With rev-vdW-DF2//r2SCAN+rVV10, we obtain for the reaction O-H* + Ru(EtCp)2 → O-Ru(EtCp)* + EtCpH (Ru(EtCp)2 = bis(ethylcyclopentadienyl)ruthenium) at a full inhibitor layer of butyltrihydroxysilane (bound by Si(nBu)(OH)3 + H* → SiC4H11O2* + H2O; 2.8 per nm²) on amorphous SiO₂ film surface with an areal OH density of 4.1/nm² (surface cell area 1.45 nm²) (remark: not checked against measurements; one patch of a glass that a learned potential made; the slab has a lower form) a reaction energy (from the separated reactants to the adsorbed products) of 1.68 eV and a reaction energy (from the separated reactants to the separated products) of 1.74 eV. With r2SCAN, we obtain for a Zn atom (bonded to 4 O; 3.07 Å from the defect) at an O vacancy (charge 0; the missing O was bonded to 1 In, 1 Ga and 1 Zn; nearest metals In at 1.6 Å, Ga at 1.6 Å, Zn at 2.7 Å, Zn at 3.1 Å and Ga at 3.4 Å) in amorphous form of InGaZnO₄ (remark: such values missed their lab check; a learned potential made the glass) a quadrupole coupling C_Q of ⁶⁷Zn of -25.5 MHz and a field-gradient asymmetry η of 0.58. Calculations on the etch step (*Si)SiH2F + HF(g) → *SiH + SiH2F2(g) (HF breaking the last Si-Si back bond) on Si(111) with a full layer of H, one on each top Si atom (1.15 nm² supercell) with transition-state theory on RPBE//r2SCAN+rVV10 (remark: r2SCAN+rVV10 missed its lab check on barriers) yield a log10 of the rate of crossing the barrier in s⁻¹ (from the gas at 1 Torr, per free site, 25 °C) of -20.6, a log10 of the rate of crossing the barrier in s⁻¹ (from the gas at 1 Torr, per free site, 250 °C) of -10.7 and a log10 of the rate of crossing the barrier in s⁻¹ (from the gas at 1 Torr, per free site, 600 °C) of -5.3. Calculations on a C atom (in C14H17Ru; bonded to H, 2 C and Ru; one of 5 alike) of the adsorbed product of the step Ru(EtCp)2 → C14H17Ru* + H* (Ru(EtCp)2 dissociates at a C-H bond of an ethyl's CH3) on adsorbate-free Ru(0001) (θ = 0.99 nm⁻²) with PBEsol ΔSCF on r2SCAN+rVV10 geometries (remark: not checked against measurements; the product may have lower forms; the hole is probably overscreened in this small cell; a charge-transfer final state, so the main line may lie higher) yield a core-level C 1s binding-energy shift (relative to C bonded to H, 2 C and Ru in gaseous Ru(EtCp)2, 1.43, 1.43 and 2.18 Å from its heavy neighbours, after adding the adsorbate-free surface's work function) of 0.63 eV. With r2SCAN on r2SCAN+rVV10 geometries, we obtain for a C atom (in C2H3O2; bonded to 2 O and C) of reacted acetic acid (split into C2H3O2 (on Hf) and H (on O)) on bare monoclinic HfO2(-111) (coverage 0.76 per nm²) (remark: other products may be lower; less sure, as electrons probably drifted into a level that the hole pulls down) a Bader charge of C (with the core hole, counting its charge) of 0.48 e and an adsorbate's gain of Bader electrons with the core hole (which overstates the charge transfer) of 0.30.